HfCoNiSi2 in C2/m by r2SCAN+rVV10 → DOS within ~0.2 eV of EF 0.619 states/eV per atom
BiSbSe2Te in No. 10, 2D sheet, 2 layers by r2SCAN+rVV10 → electron affinity 4.71 eV
Zn3SSe2 in Cmc21, (100) surface, 11.7 Å film by Stillinger-Weber (force field) → surface energy γ 0.98 J m⁻²
Ge2BiSb3Te8 in No. 8, 2D sheet, 1 layer by r2SCAN+rVV10 (remark: doubtful) → electron affinity 4.15 eV
In2PSb in No. 160, (11-20) face, 4.4 Å film by DFT (PBEsol) → valence band maximum below the vacuum level 5.09 eV
Fe3Co5Pt2 in P4/mmm, Ga substituting for Fe (site 1 of 2), 16.7% Ga by r2SCAN meta-GGA → DOS within ~0.4 eV of EF 0.564 states/eV per atom, spin polarization around the Fermi energy -50.93 %, total magnetization of the cell 34.23 Bohr magnetons, max. atomic spin moment ms 3.043 Bohr magnetons
SnSi3O8 in No. 12, indium-on-silicon substitution (site 1 of 2), 1 in 9 by DFT (PBE) → lattice constant a 8.930 angstrom, length of lattice vector b 5.873 angstrom, lattice parameter c 4.431 angstrom, mean dopant-site bond length (CN = 6) 2.115 angstrom, atomic volume change ΔΩ/Ω0 6.547 %
Li5TaO5 in C2/m, neutral Ta-on-Li antisite (site 2 of 3), 33-atom cell by HSE06@PBE → theoretical largest eigenvalue gap in the neighborhood of the Fermi level 3.511 eV, theoretical gap between the highest occupied and lowest unoccupied levels 1.469 eV
PbSb2Te4 in R-3m, sheet, 1 layer by DFT-LDA → energy of cleavage 0.30 J m⁻²
VNiTe4 in No. 11, (0 1 0) face, 7.2 Å film by PET-OMat-S (machine-learned potential) → surface energy γ 0.41 J m⁻²
NbZrCN in No. 160, neutral missing zirconium atom, 28-atom cell by r2SCAN meta-GGA → DOS within ~0.4 eV of EF 0.246 states/eV per atom
Ti2WMoSi4 in Pmm2, V substituting for Ti (next to 4 Mo, 6 Si and 2 Ti), 1 in 8 by PET-OMat-S (machine-learned potential) → substitution energy 0.54 eV
MgZn5O6 in P3m1, neutral O vacancy (site 1 of 6), 36-atom cell by DFT (PBE) → average outward breathing displacement of the defect's nearest neighbours -0.197 angstrom, greatest distance moved by any host atom 0.279 angstrom
rock-salt TiC, (0 0 1) face, 8.6 Å film by PET-MAD-S 1.6 (machine-learned potential) → surface energy γ 2.00 J m⁻²; vs lab value: TiC (Fm-3m): mean surface energy = 1.19 J/m² (face)
NbTaN in No. 156, neutral hydrogen in an interstitial position, 27-atom cell, from the pure elements by DFT (PBEsol) → energy of formation -0.01 eV
CuGaAsBr in R3m, (11-20) surface, 8.1 Å film by PBE+D4 → valence band maximum below the vacuum level 5.17 eV
1T-TiTe2 in No. 164, 2D sheet, 2 layers by vdW-DF-C09 → DOS within ~0.2 eV of EF 0.452 states/eV per atom
Bi2Sb2Se3Te3 in No. 12, 2D sheet, 2 layers by PBE+D3(BJ) → valence band maximum below the vacuum level 5.01 eV
Co2Pd in Immm by DFT (PBEsol) → lattice constant a 2.590 angstrom, length of lattice vector b 3.500 angstrom, lattice parameter c 7.929 angstrom
α′-FeCo, (1 1 0) face, 7.9 Å film by SevenNet-0 (machine-learned potential) → surface energy γ 1.96 J m⁻²
Sc4In3N7 in C2/m, Sn substituting for In (site 1 of 2), 1 in 6 by r2SCAN+D3(BJ)-ATM → substitution energy 1.11 eV
Ta3Nb3HgSn in R3 by DFT (PBE) → crystal density 12.64 g/cm³, average nearest-neighbor distance 2.721 angstrom, lattice constant a 7.435 angstrom, lattice parameter c 9.392 angstrom, mean separation ⟨d⟩ between niobium and its 14 closest neighbors 3.089 angstrom, mean separation ⟨d⟩ between tantalum and its 14 closest neighbors 3.087 angstrom
ZrCuSiAs in P4/nmm, neutral Cu vacancy, 32-atom cell by DFT (PBEsol) → average outward breathing displacement of the defect's nearest neighbours -0.047 angstrom, greatest distance moved by any host atom 0.077 angstrom
C40 VSi2, (0001) face, 10.5 Å film by r2SCAN meta-GGA (remark: doubtful: it includes the strain energy of another functional's geometry) → surface energy γ 2.09 J m⁻²
Pd3NiGe2Si2 in No. 6 by r2SCAN meta-GGA (remark: doubtful: it includes the strain energy of another functional's geometry) → E_f -0.41 eV/atom
LaNbO4 in I41/a, (001) surface, 5.7 Å film by DFT (PBEsol) → valence band maximum below the vacuum level 6.80 eV
Ta2O5 in No. 59, (0 1 0) face, 6.6 Å film by r2SCAN meta-GGA (remark: doubtful: it includes the strain energy of another functional's geometry) → surface energy γ 0.87 J m⁻²
WSiC2 in P63mc by r2SCAN+rVV10 → DOS within ~0.4 eV of EF 0.370 states/eV per atom
ScTaB2 in Pmn21, (100) surface, 9.4 Å film by DFT (PBEsol) → work function 3.66 eV
Cd2AsCl in No. 156 by DFT-LDA (remark: doubtful: it includes the strain energy of another functional's geometry) → E_f -0.31 eV/atom
Ti3ZrS6O2 in No. 38 by DFT (PBE) → E_f -1.62 eV/atom
V2Hf2CN3 in No. 12, (0 1 0) face, 7.7 Å film by r2SCAN meta-GGA → work function 3.63 eV